Computed values

compound; space group; method; formation energy [eV atom⁻¹]
orthorhombic Ag3GeS3Cl; Cmc21; r2SCAN+rVV10; -0.35
cubic ScTaRu2; Fm-3m; DFT-PBEsol; -0.60